1. Hf<sub>3</sub>ZrN<sub>4</sub> (space group Pm-3m), N-site C (next to 4 Hf and 2 Zr), substitution level 1/16: SevenNet-0 (machine-learned potential) substitution energy 1.17 eV
2. Ga2AlAs3 (space group P2), Sb substituting for As (next to 2 Al and 2 Ga), 1 in 12: DFT-PBEsol (remark: doubtful: it includes the strain energy of another functional's geometry) substitution energy 0.74 eV